First-principles data

rev-vdW-DF2 run on NbCl5 adsorbed on bare Cu(111), coverage 1.14 per nm², intact finished: shortest bond from adsorbate Nb to surface Cu = 2.60 Å